Calculated properties

Mg3BN3 (P4/mmm), Lu substituting for Mg (4-fold site), 1 in 12 / LAK / computed widest gap near the Fermi level: 0.664 eV / computed gap between filled and empty levels: 0.000 eV
rhombohedral Ni2LiIO6 (R3, #146), neutral Vac_Ni (site 1 of 2), supercell of 40 atoms / r2SCANh / computed widest gap near the Fermi level: 2.067 eV / computed gap between filled and empty levels: 0.000 eV / net spin moment of the cell: 0.000 μB / largest spin moment on one atom: 1.738 μB
monoclinic AlGaIn6N8 (Cm, #8), neutral Vac_N (site 4 of 8), supercell of 32 atoms / r2SCAN / computed widest gap near the Fermi level: 1.400 eV / computed gap between filled and empty levels: 0.000 eV
monoclinic Bi2PdCs2 (C2/c, #15), Ba_Cs (18-fold site), site fraction 1/12 / r2SCAN / computed widest gap near the Fermi level: 0.640 eV / computed gap between filled and empty levels: 0.000 eV